Simulation summary

Task: estimate the HSE12s result for PdCoSi (P4/nmm).
Answer: volume 12.2 Å³ per atom